Calculated properties

DFT (PBEsol) gives the solute Co on the (0001) surface of hexagonal Ru (elemental ruthenium) [P63/mmc] (unreconstructed, with the A step (close-packed, with a square microfacet), on the vicinal (01-19) surface with terraces 10.5 Å wide on average, between A and B steps in turn, one Co per 8.1 Å of step, with Co as an adatom on the terrace, in an fcc hollow) a height relative to the unrelaxed terrace of 1.66 Å and a d_min(Co-Ru) of 2.34 Å.